DFT results

Compound & System & Method & Remark & Sublimation energy at 0 K without ZPE [kJ/mol] & ΔH_sub(298 K) estimated as ΔE_static − 2RT [kJ/mol] & D4 contribution to ΔE_sub (static) [kJ/mol] \\
\hline
solid Hf(C7H7)(C5H4Me) (C7H7 has SMILES C1=CC=C[CH-]C=C1) & hypothetical molecular crystal, P21/c, primitive cell containing 4 f.u., structure prototype: the Zr analog & r2SCAN-D4//rev-vdW-DF2 & the same calculation in rev-vdW-DF2 missed its lab check on differences between like compounds & 95.0 & 90.0 & 54.3 \\
sublimation Cu2(C10H22N3)2(s) → Cu2(C10H22N3)2(g) (C10H22N3 has SMILES CC(C)N=C([N-]C(C)C)NC(C)C) & molecular solid, C2/c, 2 f.u. per primitive cell & r2SCAN-D4//rev-vdW-DF2 & the same calculation in rev-vdW-DF2 missed its lab check on differences between like compounds & 132.2 & 127.2 & 97.3 \\